Calculated properties

crystal & symmetry & system & functional & remark & result \\
\hline
TiSi & Pnma & bromine interstitial migration, in its stable configuration Br displaces Si and occupies its site, along [010], where diffusion is fastest & PBEsol + harmonic transition-state theory on rescaled r²SCAN geometries and vibrations & not checked against measurements; the lowest interstitial has a host atom off its site, which may take a high barrier to reach; in the undisturbed crystal it would dissolve less, bind to vacancies more strongly and perhaps move faster; the small cell strains the interstitial, raising its energy; the small cell strains the saddle, raising its energy; one saddle of the network is mostly a move of host atoms, with an assumed prefactor; most of the impurity would be trapped at vacancies, so a measured diffusivity would be lower; reaching this path from the most stable site may cost more & log₁₀ D (D in m²/s) at 100 °C -26.2; log₁₀ D (D in m²/s) at 400 °C -17.7; log₁₀ D (D in m²/s) at 800 °C -13.8; Arrhenius activation energy E$_a$ of diffusion at 400 °C 1.41 eV; log10 D$_0$ (D$_0$ in m²/s, T = 400 °C) -7.1 \\
Ta$_4$N$_5$ & I4/m & titanium atom occupying a tantalum lattice site, chemical-potential range limited by precipitation of the pure elements or by vacancies forming spontaneously, without other compounds as competing phases & PBEsol on r²SCAN geometries & not checked against measurements & solution energy of Ti under Ta-rich conditions, relative to bulk Ti -1.26 eV; solution energy of Ti under N-rich conditions, relative to bulk Ti -4.10 eV \\
polar orthorhombic (Pca21) ZrO2 with La on 6.25% of the cation sites and compensating vacancies on 1.56% of the O sites & - & (111) film at -2% biaxial strain, one quasi-random Zr30La2O63 cell, uniform polarization reversal with oxygen crossing the cation planes, through Pbcm & r²SCAN+rVV10 & not checked against measurements & polarization switching barrier 112.1 meV per formula unit; ΔE between final and initial polarization states, E$_{final}$ − E$_{initial}$, with dopants kept on their original sites 10.2 meV per formula unit; c-axis spontaneous polarization, half the polarization change on switching 63.9 μC/cm2; spontaneous polarization along the film normal 38.2 μC/cm2 \\
RuTi & Pm$\bar{3}$m & vacancy-mediated potassium diffusion, Ti-substitutional, in a pair with V_Ti, rich limits at Δμ$_i$ = 0 or zero vacancy formation energy, whichever is reached first, without other compounds & RPBE on r²SCAN geometries & the same calculation in r2SCAN missed its lab check; may not be converged with the cell's size; an upper bound; diffusion in real samples may be far faster & activation energy for diffusion including vacancy formation in the ruthenium-rich limit 4.27 eV; activation energy for diffusion including vacancy formation in the titanium-rich limit 5.75 eV \\
reaction Zr(CH3O)(MeCp)2(CH3)* → Zr(CH3O)(MeCp)(CH3)* + (MeCp)* on Al-terminated D023-ZrAl3(110) & - & - & harmonic transition-state theory on r²SCAN+rVV10//rev-vdW-DF2 & the same calculation in rev-vdW-DF2 missed its lab check on barriers; the saddle is mainly another motion than the bond's breaking & log10(k$_f$/s⁻¹) at 200 °C 3.8; log10(k$_f$/s⁻¹) at 300 °C 5.5; log10(k$_f$/s⁻¹) at 400 °C 6.6; log10 of the reverse rate constant in s⁻¹ at 300 °C, per site at unit coverages -2.7; base-10 logarithm of the reactive sticking coefficient at 300 °C -2.7 \\
product-side complex on the gas-phase ligand-exchange pathway from TaH(CH$_3$)$_3$Cl + SiH$_4$ to TaH$_2$(CH$_3$)$_3$ + SiH$_3$Cl & - & singlet state & PW6B95-D3(BJ)//ωB97X-D3(BJ) & not checked against measurements & enthalpy minus the summed enthalpies of the isolated reactants, all at 298 K 3.5 kJ mol⁻¹ \\
amorphous In-Ga-Zn oxide (In:Ga:Zn = 1:3:2) & - & O atom (bonded to 2 Ga and 1 Zn; 2.84 Å from the defect) at an O vacancy with one H 3.8 Å away (charge -1; as H on metal; the missing O was bonded to 3 Ga; the metals nearest to the vacant site are Ga at 1.4 Å, In at 2.1 Å, Zn at 2.4 Å, Ga at 3.3 Å and Ga at 3.4 Å) & r2SCAN & such values missed their lab check; a learned potential made the glass; metals trap two of the electrons, and in HSE06 such forms are almost never as stable as charge +1 & ¹⁷O C_Q 5.32 MHz; quadrupole asymmetry parameter η 0.30 \\
Si$_2$N$_2$O & - & PKA on the N sublattice, Si2N2O-type structure (a > b > c), 3 Si neighbours, 200 atoms, 0 K, knock-on launched ≈3° from [100], 59° off the nearest bonded-neighbour direction, 1.1 Å impact parameter with the O atom 2.5 Å ahead, single 18.8 eV recoil & r²SCAN molecular dynamics & - & shortest O-Si interatomic distance in the supercell during the trajectory 1.47 Å; Si–Si distance of closest approach in the simulation cell 2.55 Å \\
pristine (111) facet of Pt & - & ordered monolayer of the carboxylic acid C9H18O2 (R-COOH → RCOO* + ½ H2, R = octyl), molecular coverage 3.75 nm⁻², 1 per periodic cell & r²SCAN+rVV10 on rev-vdW-DF2 geometries & not checked against measurements & reaction energy per molecule relative to the uncoated surface and gas-phase molecules (negative = favorable) -0.95 eV; Φ$_{bare}$ 5.85 eV \\
gaseous TeMe(NiPr2)⁺ & - & doublet, cation of: (diisopropylamido)(methyl)tellurium & ωB97X-D3(BJ) & the ion is at best metastable & charge on the Te atom from Hirshfeld population analysis (HPA) 0.51 e; net Hirshfeld charge on the Me ligand 0.11 e; Hirshfeld partial charge on the N(CH(CH₃)₂)₂ ligand 0.39 e; Hirshfeld ρ$_s$(Te) 0.46; CH3 spin population (Hirshfeld) 0.03; Hirshfeld ligand spin population, NiPr2 0.51 \\
amorphous Ta2O5 with 4.7 OH per nm² & - & surface O atom (bonded to Ta; accepting an H bond from N; 0.4 Å below the adsorbate-free surface's top heavy atom) beside reacted SiMe3(NMe2) (turned into C5H16NSi (with H from the slab, with no bond to the surface)), coverage 0.79 per nm² & PBEsol ΔSCF on r²SCAN+rVV10 geometries & its lab check passed, but had no case like this; one small patch, and a learned potential made the glass; the surface is metastable, as it has a lower form; other products may be lower & O 1s BE (vs. E$_{vac}$ of the adsorbate-free surface, one-point calibration to experiment) 534.95 eV; O 1s relative binding energy (substrate line set to zero) -0.39 eV \\
Ag on the Ti sublattice at the (113) twin in C54 TiSi$_2$ & - & 1.4 solutes/nm², a < b < c setting & r2SCAN & - & shortest Ag–Si interatomic distance 2.54 Å; shortest Ag–Ti interatomic distance 3.11 Å; Ag solute Bader net charge -0.40 e; change in grain boundary normal expansion with respect to the clean boundary 0.05 Å \\
monoclinic HfO2 & P21/c & W on Hf's site next to Y on Hf's site, in its lowest form at each charge & HSE06 & not checked against measurements & lowest of the three principal elastic dipole components, charge +1, Fermi level pinned to the VBM (positive = lattice dilation) -0.5 eV; intermediate principal value of the elastic dipole tensor (positive = expansive) for charge state +1, Fermi level at the VBM 2.2 eV; maximum eigenvalue of the elastic dipole tensor P$_{ij}$ for q = +1 and E$_F$ = E$_{VBM}$ (positive = expansive) 4.7 eV \\
α-quartz SiO$_2$(10$\bar{1}$0) with 7.6 vicinal SiOH/nm² & - & band of the bend of OH bonded to Si (mixed with the Si-O stretch of OH bonded to Si; the higher in wavenumber of 2 such; one mode per cell) at the reacting site after the step O-H* + HfCl4 → O-HfCl3* + HCl, supercell cross-section 1.3 nm² & rev-vdW-DF2 & not checked against measurements; the product may have lower forms & IR intensity per cell with the field normal to the surface 14 km/mol \\
4H-SiC & P63mc & S on C's site next to Ti on Si's site, in its lowest form at each charge & HSE06 & not checked against measurements & relaxation volume for q = +1, E$_F$ at the VBM 14.5 Å^3; relaxation volume in charge state +1 with the Fermi level at the conduction band minimum 14.9 Å^3; strain derivative of the defect formation energy, dE_f/dε, for biaxial tension in the (001) plane, q = +1, E$_F$ at the VBM -541 meV/%; lowest slope of formation energy vs. tensile strain among defect orientations, uniaxial stress along [100], charge +1, Fermi level at the valence band maximum -220 meV/%; max ∂E$_{form}$/∂ε for [100] uniaxial stress, tension positive, maximum taken over orientations, charge state q = +1, ε$_F$ = VBM -203 meV/% \\
adlayer of CuCp on Al/Cu-terminated θ-CuAl2(101) & - & cell cross-section 1.88 nm^2 & rev-vdW-DF2 & - & φ (coverage 3.2 nm⁻²) 4.23 eV; mean atoms-in-molecules (Bader) net charge per adsorbate at 3.2 per square nanometre -1.12 e; φ (coverage 4.3 nm⁻²) 4.45 eV; mean atoms-in-molecules (Bader) net charge per adsorbate at 4.3 per square nanometre -0.86 e; φ (coverage 5.3 nm⁻²) 4.81 eV; mean atoms-in-molecules (Bader) net charge per adsorbate at 5.3 per square nanometre -0.59 e \\
molybdenite (MoS$_2$) & P6$_3$/mmc & tungsten–vacancy complex (W$_{\mathrm{Mo}}$–v$_{\mathrm{S}}$), 2H polytype, experimental lattice constants, charge state 0 & r2SCAN & such values missed their lab check, which had only other elements & average initial-state S 2p core-level shift (CLS, binding-energy scale) from pristine bulk for 2 atoms in the shell 4.0 Å from the defect center, lower in value of the shell's 2 environments 0.00 eV; mean S 2p BE shift vs. defect-free bulk in the initial-state approximation (2 atoms 4.0 Å from the defect centre, higher-valued of 2 groups at this distance) 0.08 eV; mean initial-state Mo 3d binding energy shift of 2 atoms at 4.1 Å from the defect centre, relative to the pristine crystal -0.03 eV; mean initial-state S 2p binding energy shift of 2 atoms at 4.6 Å from the defect centre, relative to the pristine crystal 0.07 eV \\
gas-phase abstraction Ni(Me-amd)2 + CH3 → Ni(CH3NC(CH3)NCH2)(Me-amd) + CH4 & - & Me-amd: N,N'-dimethylacetamidinate & transition-state theory with Eckart tunneling on PBE0-D3(BJ)//ωB97X-D3(BJ) & not checked against measurements & log10 rate constant (cm3 molecule-1 s-1, 100 °C, high-P limit) -14.2; log10 rate constant (cm3 molecule-1 s-1, 200 °C, high-P limit) -13.9; log10 rate constant (cm3 molecule-1 s-1, 300 °C, high-P limit) -13.7; log10 rate constant (cm3 molecule-1 s-1, 400 °C, high-P limit) -13.5 \\
hydroxylated α-Al2O3(1-102), with 4.1 terminal OH and 4.1 bridging OH per nm² & - & band of the O-H stretch of hydrogen-bonded OH bonded to three Al (the lower in wavenumber of 2 such; one mode per cell) at the reacting site after the step O-H* + HfCl4 → O-HfCl3* + HCl, 1.2 nm² cell & PBEsol & the product may have lower forms & mean internuclear distance r of the bonds taking part in the stretch 1.075 Å \\
Mn on 1L 1T-ZrS$_2$ (one adsorbed atom) & - & - & HSE06+D3(BJ)//r²SCAN+rVV10 & the same calculation in r2SCAN+rVV10 missed its lab check on metal adatoms; the program warned about an electronic state; may depend on the cell and k-mesh & ΔE$_{ads}$ from the free atom (negative = exothermic) -2.443 eV \\
bare GaAs (110) substrate & - & O atom (bonded to C, and to Ga of the surface) of intact adsorbed hexafluoroacetylacetone (enol), coverage 0.74 × 10¹⁴ cm⁻² & HSE06 ΔSCF on r²SCAN+rVV10 geometries & its lab check passed, but had no case like this & O 1s BE (vs. E$_{vac}$ of the adsorbate-free surface, one-point calibration to experiment) 536.07 eV \\
EtSH adsorbed on AlN(0001), with three F for every four top Al atoms & - & intact molecule, surface coverage 1.00 nm^-2 & HSE06-D3//r²SCAN+rVV10 & not checked against measurements; the slab has an unscreened polarization field; a bond of the surface opens & binding energy to the surface (negative if bound) -2.25 eV \\
RuAl & Pm$\bar{3}$m & kink in a step parallel to the [1$\bar{1}$1] direction on the (110) facet, bulk-terminated, derived from the (6 5 $\bar{2}$) vicinal with kinks every 8.6 Å and 8.0 Å terraces, the Al-deficient kink, lacking 0.5 Al atoms relative to crystal plus terraces & PBEsol & may include a rearrangement that the flat terrace's cell can't make & E$_{kink}$(unrelaxed) − E$_{kink}$(relaxed) 278 meV \\
Ge(111), with one H on each top Ge atom & - & etch step (*Ge)SiH3 + H2O(g) → *GeH + SiH3(OH)(g) (H2O breaking the last Si-Ge back bond), 1.25 nm² cell & r²SCAN+rVV10 & not checked against measurements & pre-reaction adsorption energy (negative = favorable) -0.14 eV; reaction energy from separated reactants to separated products -0.37 eV; energy of the adsorbed products relative to the separated reactants -0.58 eV; desorption energy of the gas-phase product 0.21 eV \\